DFT results

DFT (LDA) predicts that GdTmIn (P63/mmc) (remark: doubtful: it includes the strain energy of another functional's geometry) has a Tm2In–Gd2In mixing energy (P63/mmc endmembers as reference) of -45.55 meV per atom.